Task: estimate the DFT (PBEsol) result for monoclinic CaTl2Cl4 (C2/m).
Answer: average distance from the Cl site to the atoms in its nearest-neighbour shell 2.953 Å

Task: estimate the MACE-MPA-0 (machine-learned potential) result for MgSn2P2 (Cmc21).
Answer: K0 31 GPa

Task: estimate the GFN1-xTB (tight binding) result for tetragonal Ga4AsP2Sb (I-4).
Answer: polycrystalline longitudinal elastic wave velocity vl 4.763 km/s, polycrystalline transverse sound velocity 2.596 km/s and Debye temperature from elastic constants 297.9 K

Task: estimate the HSE06 hybrid DFT result for La3Zn2Ga (P4/mmm).
Answer: density of states N(E) averaged over approximately EF ± 0.4 eV 0.774 states/eV per atom